Compound	Space group	Case	Theory	Remark	Result
TaWSe₃Te	P3m1	-	OFR2	-	density of states within about 0.4 eV of the Fermi energy 0.410 states/eV per atom
HfZr₂Cu	P4/mmm	neutral zirconium self-interstitial, supercell of 32 atoms	r²SCAN+SOC	-	density of states within about 0.4 eV of the Fermi energy 0.940 states/eV per atom
PdAsS	P213	Br substituting for S, 1 in 8	mBEEF	-	density of states within about 0.4 eV of the Fermi energy 0.376 states/eV per atom
Zr₂AuAl₂	C2/m	silver on the gold site, substitution level 1/6	r²SCAN+D3(BJ)-ATM	-	density of states within about 0.4 eV of the Fermi energy 0.558 states/eV per atom
Pt3Se4	R-3m	P substituting for Se (site 2 of 2), 1 in 16	rVV10	-	density of states within about 0.4 eV of the Fermi energy 0.351 states/eV per atom
Sr2Ni2As2N	C2/m	-	DFT-r2SCAN	-	density of states within about 0.4 eV of the Fermi energy 0.587 states/eV per atom
NbMoCo8Al2	P3m1	neutral Co vacancy (site 1 of 4), 36-atom cell	DFT-PBEsol	doubtful	density of states within about 0.4 eV of the Fermi energy 1.312 states/eV per atom; spin polarization near E_F -3.52 %; total magnetization of the cell 2.966 Bohr magnetons; largest local spin magnetic moment μ_spin 1.079 Bohr magnetons
Ta₃Mo₅	Cmmm	-	DFT-PBEsol	-	density of states within about 0.4 eV of the Fermi energy 0.559 states/eV per atom
ZrFe2	I41/amd	Ti substituting for Zr, under -1.5% of biaxial strain in the (001) plane, 1 in 8	DFT-PBEsol	doubtful	density of states within about 0.4 eV of the Fermi energy 1.011 states/eV per atom; spin polarization near E_F -17.08 %; total magnetization of the cell 22.8 Bohr magnetons; largest local spin magnetic moment μ_spin 1.698 Bohr magnetons
Cu4ZnSn	F-43m	-	DFT (LDA)	-	density of states within about 0.4 eV of the Fermi energy 0.266 states/eV per atom
Ba₄Mg₃ZnGe₄	Imm2	-	r²SCAN+D3(BJ)-ATM	-	density of states within about 0.4 eV of the Fermi energy 0.190 states/eV per atom
Hf6CuAs2	P31m	neutral As vacancy, 27-atom cell	HLE17	-	density of states within about 0.4 eV of the Fermi energy 0.947 states/eV per atom
Ti₃AlC	R3̄m	selenium on the carbon site, substitution level 1/7	HSE12s	-	density of states within about 0.4 eV of the Fermi energy 0.595 states/eV per atom
La₂Au₄Ga₃Si	C222	indium on the gold site (site 1 of 3), substitution level 1/12	HISS	-	density of states within about 0.4 eV of the Fermi energy 0.343 states/eV per atom
Ta₂MoSi₂C₅	P3m1	gallium on the silicon site (site 1 of 2), substitution level 1/8	DFT-HSE06	-	density of states within about 0.4 eV of the Fermi energy 0.319 states/eV per atom
NbIrNi₄	F4̄3m	neutral niobium vacancy, supercell of 24 atoms	DFT-PBEsol	-	density of states within about 0.4 eV of the Fermi energy 1.424 states/eV per atom; spin polarization near E_F -13.93 %; total magnetization of the cell 4.316 Bohr magnetons; largest local spin magnetic moment μ_spin 0.250 Bohr magnetons
TaRh₂Zn	I4/mmm	copper on the zinc site, substitution level 1/8	DFT-PBEsol	-	density of states within about 0.4 eV of the Fermi energy 0.329 states/eV per atom
Ti4Nb3	P21/m	neutral Nb vacancy (site 2 of 3), 28-atom cell	DFT-PBEsol	-	density of states within about 0.4 eV of the Fermi energy 1.495 states/eV per atom
In4N3As	Cm	Ge substituting for In (next to 4 N), 1 in 16	DFT-HSE06	-	density of states within about 0.4 eV of the Fermi energy 0.057 states/eV per atom
CaScAu₄	P4/mmm	platinum on the gold site (next to 5 Au, 4 Ca and 1 Sc), substitution level 1/16	BEEF-vdW	-	density of states within about 0.4 eV of the Fermi energy 0.479 states/eV per atom
Ti₂MoPd	P4/mmm	chromium on the molybdenum site, substitution level 1/8	HISS	-	density of states within about 0.4 eV of the Fermi energy 0.447 states/eV per atom
Ni₆ZnAl₈	R3̄	neutral oxygen interstitial, supercell of 60 atoms	HISS	doubtful	density of states within about 0.4 eV of the Fermi energy 0.242 states/eV per atom
Sc₃Mn₂IrSnGe₂	Amm2	-	DFT-r2SCAN	-	density of states within about 0.4 eV of the Fermi energy 0.484 states/eV per atom; spin polarization near E_F -13.05 %; largest local spin magnetic moment μ_spin 3.735 Bohr magnetons; Sc₃Mn₂IrGe₃–Sc₃Mn₂IrSn₃ mixing energy (Amm2 endmembers as reference) 20.31 meV atom⁻¹
GeSi₄C₂	Cm	neutral hydrogen interstitial, supercell of 42 atoms	DFT-HSE06	-	density of states within about 0.4 eV of the Fermi energy 0.102 states/eV per atom